First-principles data

Calculations on a Zn atom (bonded to 4 O; 2.87 Å from the defect) at interstitial H (charge -1; as H on metal; nearest metals Ga at 1.6 Å, In at 2.5 Å, In at 2.5 Å, Zn at 2.6 Å and Ga at 2.6 Å) in low-density a-InGaZnO₄ model with ρ = 5.53 g·cm⁻³ with DFT-r2SCAN (remark: not checked against measurements; a learned potential made the glass; usually not the lowest form at this charge; without the cell's charged background, about 0.2 eV higher per unit of positive charge; with the core hole its sign may differ) yield a Zn 1s binding energy shift without final-state effects, relative to the Zn average in the defect-free film of 0.13 eV and an initial-state contribution to the Zn 1s binding energy shift, referenced to the same atom with no defect present of 0.10 eV.

With DFT-r2SCAN, we obtain for a Zn atom (with a share of the trapped electrons; neighbours O at 1.97, 2.04 and 2.05 Å; nearest metal In at 2.73 Å; 5.01 Å from the defect) at interstitial H (charge -1; as a hydroxyl; nearest metals Zn at 2.3 Å, In at 2.6 Å, In at 2.8 Å, Zn at 2.9 Å and In at 2.9 Å) in amorphous In-Ga-Zn-O (In:Ga:Zn = 5:1:6) (remark: not checked against measurements; a learned potential made the glass; it may ionize in a larger cell; metals trap two of the electrons, and in HSE06 such forms are almost never as stable as charge +1; without the cell's charged background, about 0.2 eV higher per unit of positive charge; with the core hole its sign may differ) a Zn 1s binding energy shift without final-state effects, relative to the Zn average in the defect-free film of 0.34 eV and an initial-state contribution to the Zn 1s binding energy shift, referenced to the same atom with no defect present of 0.63 eV.

Calculations on a Zn atom (bonded to 4 O; 3.71 Å from the defect) at an O vacancy holding one H (charge +1; as H on metal; the missing O was bonded to 1 Ga and 2 Zn; nearest metals Zn at 1.7 Å, Zn at 1.8 Å, Ga at 2.6 Å, Zn at 3.1 Å and Ga at 3.2 Å) in amorphous In-Ga-Zn oxide (In:Ga:Zn = 1:1:2) with DFT-r2SCAN (remark: not checked against measurements; a learned potential made the glass; without the cell's charged background, about 0.2 eV higher per unit of positive charge; with the core hole its sign may differ) yield a Zn 1s binding energy shift without final-state effects, relative to the Zn average in the defect-free film of 0.25 eV and an initial-state contribution to the Zn 1s binding energy shift, referenced to the same atom with no defect present of 0.02 eV.

With DFT-r2SCAN, we obtain for a Zn atom (bonded to 4 O; 2.92 Å from the defect) at interstitial H (charge +1; as a hydroxyl; nearest metals Zn at 2.5 Å, Zn at 2.7 Å, In at 2.7 Å, Zn at 2.7 Å and Ga at 2.8 Å) in amorphous In-Ga-Zn-O (In:Ga:Zn = 1:3:6) (remark: not checked against measurements; a learned potential made the glass; includes a lasting rearrangement of the glass; without the cell's charged background, about 0.2 eV higher per unit of positive charge; with the core hole its sign may differ) a Zn 1s binding energy shift without final-state effects, relative to the Zn average in the defect-free film of -0.01 eV and an initial-state contribution to the Zn 1s binding energy shift, referenced to the same atom with no defect present of 0.18 eV.

Calculations on a Zn atom (bonded to 4 O; 4.00 Å from the defect) at an O vacancy holding one H (charge +1; as H on metal; the missing O was bonded to 1 In, 1 Ga and 2 Zn; nearest metals Zn at 2.0 Å, Zn at 2.0 Å, In at 2.5 Å, Ga at 2.9 Å and Ga at 3.2 Å) in amorphous In-Ga-Zn-O (In:Ga:Zn = 3:1:2) with DFT-r2SCAN (remark: not checked against measurements; a learned potential made the glass; without the cell's charged background, about 0.2 eV higher per unit of positive charge; with the core hole its sign may differ) yield a Zn 1s binding energy shift without final-state effects, relative to the Zn average in the defect-free film of -0.13 eV and an initial-state contribution to the Zn 1s binding energy shift, referenced to the same atom with no defect present of 0.07 eV.

Calculations on a Zn atom (bonded to 4 O; 2.36 Å from the defect) at interstitial H (charge -1; as a hydroxyl; nearest metals In at 2.3 Å, Zn at 2.4 Å, Zn at 2.6 Å, In at 2.7 Å and Zn at 2.7 Å) in a-In-Zn-O (cation ratio In:Zn = 1:3) with DFT-r2SCAN (remark: not checked against measurements; a learned potential made the glass; it may ionize in a larger cell; metals trap two of the electrons, and in HSE06 such forms are almost never as stable as charge +1; without the cell's charged background, about 0.2 eV higher per unit of positive charge; with the core hole its sign may differ) yield a Zn 1s binding energy shift without final-state effects, relative to the Zn average in the defect-free film of 0.24 eV and an initial-state contribution to the Zn 1s binding energy shift, referenced to the same atom with no defect present of 0.59 eV.

Calculations on a Zn atom (bonded to 4 O; 2.45 Å from the defect) at interstitial H (charge +1; as a hydroxyl; nearest metals Zn at 2.5 Å, Zn at 2.5 Å, In at 2.6 Å, Zn at 2.7 Å and In at 2.7 Å) in amorphous In-Ga-Zn oxide (In:Ga:Zn = 1:1:4) with DFT-r2SCAN (remark: not checked against measurements; a learned potential made the glass; includes a lasting rearrangement of the glass; without the cell's charged background, about 0.2 eV higher per unit of positive charge; with the core hole its sign may differ) yield a Zn 1s binding energy shift without final-state effects, relative to the Zn average in the defect-free film of 0.04 eV and an initial-state contribution to the Zn 1s binding energy shift, referenced to the same atom with no defect present of -0.01 eV.

With DFT-r2SCAN, we obtain for a Zn atom (neighbours O at 1.92, 1.99 and 2.00 Å; H at 1.58 Å; nearest metal In at 3.02 Å; 1.58 Å from the defect) at an O vacancy holding one H (charge -1; as H on metal; the missing O was bonded to 1 In, 1 Ga and 2 Zn; nearest metals Zn at 1.6 Å, In at 2.0 Å, In at 2.2 Å, Zn at 2.3 Å and Ga at 3.0 Å) in amorphous In-Ga-Zn oxide (In:Ga:Zn = 4:2:3) (remark: not checked against measurements; a learned potential made the glass; it may ionize in a larger cell; metals trap two of the electrons, and in HSE06 such forms are almost never as stable as charge +1; without the cell's charged background, about 0.2 eV higher per unit of positive charge; with the core hole its sign may differ) a Zn 1s binding energy shift without final-state effects, relative to the Zn average in the defect-free film of 0.24 eV and an initial-state contribution to the Zn 1s binding energy shift, referenced to the same atom with no defect present of -0.04 eV.

With DFT-r2SCAN, we obtain for a Zn atom (bonded to 4 O; 3.44 Å from the defect) at an O vacancy (charge +2; the missing O was bonded to 2 In and 2 Zn; nearest metals In at 2.0 Å, Zn at 2.3 Å, Zn at 2.3 Å, In at 3.0 Å and Zn at 3.4 Å) in amorphous In-Ga-Zn oxide (In:Ga:Zn = 3:1:1) (remark: not checked against measurements; a learned potential made the glass; includes a lasting rearrangement of the glass; without the cell's charged background, about 0.2 eV higher per unit of positive charge; with the core hole its sign may differ) a Zn 1s binding energy shift without final-state effects, relative to the Zn average in the defect-free film of 0.29 eV and an initial-state contribution to the Zn 1s binding energy shift, referenced to the same atom with no defect present of 0.12 eV.

Calculations on a Zn atom (neighbours O at 1.97, 1.97, 2.01 and 2.04 Å; nearest metal Zn at 3.02 Å; 2.65 Å from the defect) at an O vacancy (charge +2; the missing O was bonded to 1 In, 1 Ga and 1 Zn; nearest metals In at 2.2 Å, Ga at 2.5 Å, Zn at 2.7 Å, Zn at 3.0 Å and Ga at 3.8 Å) in amorphous In-Ga-Zn-O (In:Ga:Zn = 1:3:2) with DFT-r2SCAN (remark: not checked against measurements; a learned potential made the glass; includes a lasting rearrangement of the glass; without the cell's charged background, about 0.2 eV higher per unit of positive charge; with the core hole its sign may differ) yield a Zn 1s binding energy shift without final-state effects, relative to the Zn average in the defect-free film of -0.46 eV and an initial-state contribution to the Zn 1s binding energy shift, referenced to the same atom with no defect present of -0.35 eV.

With DFT-r2SCAN, we obtain for a Zn atom (bonded to 4 O; 3.96 Å from the defect) at an O vacancy (charge +2; the missing O was bonded to 1 In and 3 Zn; nearest metals Zn at 2.0 Å, Zn at 2.0 Å, Zn at 2.3 Å, In at 2.7 Å and In at 3.3 Å) in a-In-Zn-O (cation ratio In:Zn = 2:1) (remark: not checked against measurements; a learned potential made the glass; without the cell's charged background, about 0.2 eV higher per unit of positive charge; with the core hole its sign may differ) a Zn 1s binding energy shift without final-state effects, relative to the Zn average in the defect-free film of 0.16 eV and an initial-state contribution to the Zn 1s binding energy shift, referenced to the same atom with no defect present of 0.09 eV.

With DFT-r2SCAN, we obtain for a Zn atom (bonded to 4 O; 3.55 Å from the defect) at an O vacancy (charge +2; the missing O was bonded to 2 In and 1 Zn; nearest metals Zn at 2.1 Å, In at 2.2 Å, In at 2.3 Å, In at 3.3 Å and Zn at 3.5 Å) in amorphous In-Ga-Zn-O (In:Ga:Zn = 2:1:3) (remark: not checked against measurements; a learned potential made the glass; without the cell's charged background, about 0.2 eV higher per unit of positive charge; with the core hole its sign may differ) a Zn 1s binding energy shift without final-state effects, relative to the Zn average in the defect-free film of 0.43 eV and an initial-state contribution to the Zn 1s binding energy shift, referenced to the same atom with no defect present of 0.16 eV.

Calculations on a Zn atom (bonded to 4 O; 3.75 Å from the defect) at an O vacancy (charge +2; the missing O was bonded to 2 Ga and 1 Zn; nearest metals Zn at 2.1 Å, Ga at 2.3 Å, Ga at 2.8 Å, Zn at 3.1 Å and In at 3.1 Å) in amorphous In-Ga-Zn oxide (In:Ga:Zn = 2:1:2) with DFT-r2SCAN (remark: not checked against measurements; a learned potential made the glass; without the cell's charged background, about 0.2 eV higher per unit of positive charge; with the core hole its sign may differ) yield a Zn 1s binding energy shift without final-state effects, relative to the Zn average in the defect-free film of 0.19 eV and an initial-state contribution to the Zn 1s binding energy shift, referenced to the same atom with no defect present of -0.03 eV.